Simulation summary

DFT-r2SCAN gives the 11 O atoms (those within 4 Å of the defect) at an O vacancy (charge +2; the missing O was bonded to 2 In and 1 Zn; nearest metals Zn at 2.2 Å, In at 2.3 Å, In at 2.4 Å, Zn at 2.7 Å and In at 3.0 Å) in amorphous In-Ga-Zn oxide (In:Ga:Zn = 3:1:2) (remark: not checked against measurements; a learned potential made the glass; includes a lasting rearrangement of the glass; without the cell's charged background, about 0.2 eV higher per unit of positive charge) an initial-state ⟨EB(defect) − EB(no defect)⟩ for the O 1s level of the same atoms of 0.21 eV.
DFT-r2SCAN gives the 12 non-hydroxyl O atoms (those within 4 Å of the defect) at interstitial H (charge +1; as a hydroxyl; nearest metals In at 2.5 Å, Ga at 2.6 Å, Zn at 2.6 Å, In at 2.6 Å and In at 2.7 Å) in a-In–Ga–Zn–O with cation ratio In:Ga:Zn = 3:1:1 (remark: not checked against measurements; a learned potential made the glass; without the cell's charged background, about 0.2 eV higher per unit of positive charge) an initial-state ⟨EB(defect) − EB(no defect)⟩ for the O 1s level of the same atoms of 0.18 eV.
DFT-r2SCAN gives the 12 non-hydroxyl O atoms (those within 4 Å of the defect) at interstitial H (charge -1; as a hydroxyl; nearest metals Ga at 2.4 Å, In at 2.7 Å, In at 2.8 Å, Ga at 2.8 Å and In at 3.0 Å) in amorphous In-Ga mixed oxide with a molar In-to-Ga ratio of 2:1 (remark: not checked against measurements; a learned potential made the glass; it may ionize in a larger cell; metals trap two of the electrons, and in HSE06 such forms are almost never as stable as charge +1; without the cell's charged background, about 0.2 eV higher per unit of positive charge) an initial-state ⟨EB(defect) − EB(no defect)⟩ for the O 1s level of the same atoms of -0.18 eV.
DFT-r2SCAN gives the 12 non-hydroxyl O atoms (those within 4 Å of the defect) at interstitial H (charge -1; as a hydroxyl; nearest metals Ga at 2.4 Å, Ga at 2.5 Å, Ga at 2.6 Å, Ga at 2.6 Å and In at 2.8 Å) in amorphous In-Ga oxide (In:Ga = 1:2) (remark: not checked against measurements; a learned potential made the glass; metals trap two of the electrons, and in HSE06 such forms are almost never as stable as charge +1; includes a lasting rearrangement of the glass; without the cell's charged background, about 0.2 eV higher per unit of positive charge) an initial-state ⟨EB(defect) − EB(no defect)⟩ for the O 1s level of the same atoms of -0.17 eV.
DFT-r2SCAN gives the 12 O atoms (those within 4 Å of the defect) at an O vacancy holding one H (charge +1; as H on metal; the missing O was bonded to 1 Ga and 2 Zn; nearest metals Ga at 1.7 Å, Zn at 2.0 Å, Zn at 2.1 Å, Ga at 3.0 Å and Zn at 3.4 Å) in amorphous Ga-Zn oxide (Ga:Zn = 1:2) (remark: not checked against measurements; a learned potential made the glass; without the cell's charged background, about 0.2 eV higher per unit of positive charge) an initial-state ⟨EB(defect) − EB(no defect)⟩ for the O 1s level of the same atoms of 0.25 eV.
DFT-r2SCAN gives the 12 non-hydroxyl O atoms (those within 4 Å of the defect) at interstitial H (charge +1; as a hydroxyl; nearest metals Zn at 2.3 Å, In at 2.4 Å, Ga at 2.6 Å, In at 2.6 Å and Ga at 2.8 Å) in a-In–Ga–Zn–O with cation ratio In:Ga:Zn = 1:2:1 (remark: not checked against measurements; a learned potential made the glass; without the cell's charged background, about 0.2 eV higher per unit of positive charge) an initial-state ⟨EB(defect) − EB(no defect)⟩ for the O 1s level of the same atoms of 0.15 eV.
DFT-r2SCAN predicts that the 12 O atoms (those within 4 Å of the defect) at interstitial H (charge -1; as H on metal; nearest metals Zn at 1.6 Å, In at 2.4 Å, Ga at 2.9 Å, In at 3.0 Å and In at 3.0 Å) in amorphous In-Ga-Zn oxide (In:Ga:Zn = 4:1:1) (remark: not checked against measurements; a learned potential made the glass; usually not the lowest form at this charge; without the cell's charged background, about 0.2 eV higher per unit of positive charge) has an initial-state ⟨EB(defect) − EB(no defect)⟩ for the O 1s level of the same atoms of -0.14 eV.
DFT-r2SCAN gives the 12 O atoms (those within 4 Å of the defect) at interstitial H (charge -1; as H on metal; nearest metals Zn at 1.6 Å, Ga at 1.9 Å, Ga at 2.7 Å, Zn at 2.7 Å and Zn at 3.6 Å) in a-In–Ga–Zn–O with cation ratio In:Ga:Zn = 1:3:2 (remark: not checked against measurements; a learned potential made the glass; usually not the lowest form at this charge; without the cell's charged background, about 0.2 eV higher per unit of positive charge) an initial-state ⟨EB(defect) − EB(no defect)⟩ for the O 1s level of the same atoms of -0.29 eV.
DFT-r2SCAN gives the 12 O atoms (those within 4 Å of the defect) at interstitial H (charge -1; as H on metal; nearest metals Ga at 1.7 Å, Zn at 1.9 Å, Zn at 2.6 Å, Ga at 3.1 Å and Ga at 3.3 Å) in a-In–Ga–Zn–O with cation ratio In:Ga:Zn = 1:4:1 (remark: not checked against measurements; a learned potential made the glass; usually not the lowest form at this charge; without the cell's charged background, about 0.2 eV higher per unit of positive charge) an initial-state ⟨EB(defect) − EB(no defect)⟩ for the O 1s level of the same atoms of -0.08 eV.
DFT-r2SCAN predicts that the 12 O atoms (those within 4 Å of the defect) at an O vacancy (charge 0; the missing O was bonded to 2 In, 1 Ga and 1 Zn; nearest metals In at 1.7 Å, Zn at 1.9 Å, Ga at 2.1 Å, In at 2.7 Å and Zn at 3.7 Å) in a-In–Ga–Zn–O with cation ratio In:Ga:Zn = 2:1:3 (remark: not checked against measurements; a learned potential made the glass) has an initial-state ⟨EB(defect) − EB(no defect)⟩ for the O 1s level of the same atoms of 0.04 eV.
DFT-r2SCAN gives the 20 O atoms (those within 4 Å of the defect) at an O vacancy with one H 3.6 Å away (charge -1; as H on metal; the missing O was bonded to 2 In and 1 Zn; the metals nearest to the vacant site are Zn at 1.4 Å, Ga at 1.5 Å, In at 2.4 Å, Zn at 2.9 Å and Zn at 3.5 Å) in a-InGaZnO4 (cooling rate 3 K/ps) (remark: not checked against measurements; a learned potential made the glass; metals trap two of the electrons, and in HSE06 such forms are almost never as stable as charge +1; without the cell's charged background, about 0.2 eV higher per unit of positive charge) an initial-state ⟨EB(defect) − EB(no defect)⟩ for the O 1s level of the same atoms of -0.04 eV.